First-principles data

When the (100) surface of SrCaTi2O6 in I-42m (5.4 Å slab) is calculated with r²SCAN, the ionization potential (IP) is 5.8 eV. When the (10-10) surface of MgCd2Se3 in P-3m1 (10.3 Å film) is calculated with DFT-LDA, the ionization potential (IP) is 5.2 eV. When the (11-20) surface of CsPbTlCl6 in P312 (14.4 Å slab) is calculated with r²SCAN, the ionization potential (IP) is 7.1 eV. We ran HSE on the (11-20) surface of Sr2NiCuP2 in P-6m2 (4.0 Å film) and found that its ionization potential (IP) is 3.0 eV. When a (010)-oriented film of TiTaO4 (thickness t ≈ 11 Å (ordered-cell indices), Se substitution at the outermost O sites) is calculated with HSE, the ionization potential (IP) is 5.9 eV. When the (100) surface of Ga4NPAs2 in I-42m (10.6 Å slab) is calculated with HSE, the ionization potential (IP) is 4.9 eV. We ran HSE on the (111) surface of Ca2RuH6 in Fm-3m (16.4 Å slab) and found that its ionization potential (IP) is 4.8 eV. When the (101) surface of silver aluminum selenide in P42/m (12.9 Å slab) is calculated with HSE, the ionization potential (IP) is 6.5 eV. We ran PBEsol+SOC on the (11-20) surface of SrRuFeO6 in P312 (5.0 Å slab) and found that its ionization potential (IP) is 5.6 eV. We ran GGA-PBEsol on the (100) surface of In2Al3P3As2 in Imm2 (8.1 Å slab) and found that its ionization potential (IP) is 5.4 eV. We ran r²SCAN on the (010) surface of GaAl2B2N5 in Imm2 (21.4 Å film) and found that its ionization potential (IP) is 4.3 eV. When a sheet of ThOHCl in R-3m (2 layers) is calculated with r2SCAN+D3(BJ), the ionization potential (IP) is 8.1 eV.